Crystal, Space group, System, Functional, Remark, Result
BiCa2Ba2SbS, I4mm, p-type conduction, r²SCAN + SOC, "The undoped crystal's own electrons and holes change the coefficient by 10 μV/K or more up to 10¹⁸ per cm³ at 600 K and up to 10¹⁹ at 900 K, and the second set's often at heavier doping and lower temperature too. Those values hang on the gap, and on giving electrons and holes the same relaxation time. r2SCAN usually makes a gap too narrow. HSE06 gives these bands a gap of 0.56 eV", (S²σ/τ)_max at T = 300 K 4.8 ×10¹⁰ W/(m K² s); (S²σ/τ)_max at T = 600 K 11 ×10¹⁰ W/(m K² s); (S²σ/τ)_max at T = 900 K 16 ×10¹⁰ W/(m K² s)
AcOBr, P4/nmm, p-type conduction, HSE06 + SOC, -, maximum PF/τ at 300 K with a Seebeck coefficient of at least 100 μV/K in magnitude 7.6 ×10¹⁰ W/(m K² s)
KNdTe2, R-3m, holes, r²SCAN + SOC, -, (S²σ/τ)_max at T = 300 K 3.3 ×10¹⁰ W/(m K² s); (S²σ/τ)_max at T = 600 K 9.8 ×10¹⁰ W/(m K² s); (S²σ/τ)_max at T = 900 K 18 ×10¹⁰ W/(m K² s)
Nd2O2Se, P-3m1, p-type conduction, HSE06, -, (S²σ/τ)_max at T = 300 K 13 ×10¹⁰ W/(m K² s); (S²σ/τ)_max at T = 600 K 30 ×10¹⁰ W/(m K² s); (S²σ/τ)_max at T = 900 K 44 ×10¹⁰ W/(m K² s)